First-principles data

| Crystal | Case | Functional | Remark | Bond length Cl-Ta [Å] | Height above the adsorbate-free surface's top heavy atom [Å] |
|---|---|---|---|---|---|
| pristine GaN (10-10) facet | Cl atom (bonded to Ta) of intact adsorbed TaCl5, surface concentration Γ = 1.01 nm⁻² | r²SCAN+rVV10 | partly dissociated, with a bond stretched by over 18% | 2.34 | 3.9 |